Compound  Symmetry  Functional  Lowest optical phonon frequency at Γ (imaginary shown as negative) [cm⁻¹]
Mg3HgO4  Cm  MACE-MPA-0 (machine-learned potential)  30.90
Gd2AuSn4  P-4m2  SevenNet-0 (machine-learned potential)  36.20